Crystal & Space group & System & Method & Remark & Result \\
\hline
tetragonal intermetallic FeRhCo2 & I-4m2, no. 119 & manganese replacing rhodium, substitution level 1/8 & SOGGA & - & DOS within ~0.4 eV of E_F 1.390 states/eV per atom; spin polarization near the Fermi level -25.68 %; total magnetic moment per cell 55.85 μ_B; maximum local spin moment 3.133 μ_B \\
cubic intermetallic TaNbMoRh & F-43m, no. 216 & neutral antisite molybdenum on the tantalum sublattice, periodic cell with 32 atoms & HSE12 & - & DOS within ~0.4 eV of E_F 0.598 states/eV per atom \\
trigonal NbW3Se6Te2 & P3m1, no. 156 & neutral antisite tungsten on the tellurium sublattice (site 2 of 2), periodic cell with 36 atoms & DFT-HSE06 & - & DOS within ~0.4 eV of E_F 0.244 states/eV per atom \\
rhombohedral Y8SiAs4S3 & R-3m, no. 166 & - & SG4 & - & DOS within ~0.4 eV of E_F 0.244 states/eV per atom \\
BaCuGe3 & I4mm & - & DFT-PBEsol & - & DOS within ~0.4 eV of E_F 0.269 states/eV per atom \\
cubic perovskite BaMoO3 & Pm-3m, no. 221 & potassium replacing barium, substitution level 1/8 & DFT-HSE06 & doubtful & DOS within ~0.4 eV of E_F 0.292 states/eV per atom \\
trigonal intermetallic Hf2NiCu3Ga2 & P3m1, no. 156 & neutral antisite copper on the gallium sublattice (next to 6 Cu), periodic cell with 32 atoms & DFT-HSE06 & - & DOS within ~0.4 eV of E_F 0.351 states/eV per atom \\
hexagonal Sc5Ge3 (scandium germanide) & P6_3/mcm, no. 193 & sodium replacing scandium (15-fold site), substitution level 1/20 & HSE12s & - & DOS within ~0.4 eV of E_F 0.420 states/eV per atom \\
TaTi3C4 & Pm-3m & - & DFT (LDA) & - & DOS within ~0.4 eV of E_F 0.267 states/eV per atom \\
rhombohedral Rh3Ga2S2 (rhodium gallium sulfide) & R-3m, no. 166 & - & DFT-r2SCAN & - & DOS within ~0.4 eV of E_F 0.388 states/eV per atom; shear modulus (VRH average) 61.94 GPa; Young's modulus (Voigt–Reuss–Hill average) 159.3 GPa; elastic tensor component C11 226.5 GPa; elastic tensor component C12 81.93 GPa; elastic tensor component C13 78.63 GPa \\
A15 V3Ge & Pm-3n, no. 223 & neutral vacancy on the germanium sublattice, periodic cell with 32 atoms & DFT-HSE06 & - & DOS within ~0.4 eV of E_F 0.868 states/eV per atom \\
tetragonal intermetallic Mg3Pt12Bi & P4/mmm, no. 123 & silver replacing platinum (site 3 of 5), substitution level 1/24 & r2SCAN+rVV10 & - & DOS within ~0.4 eV of E_F 0.600 states/eV per atom \\